{"compound": "GeAsSe", "space_group": "Pnna", "system": "tellurium incorporated on the selenium sublattice", "method": "r2SCAN+rVV10", "remark": "this charge state isn't settled", "QTAIM charge of the Te atom with the defect in the -2 charge state [e]": -0.27}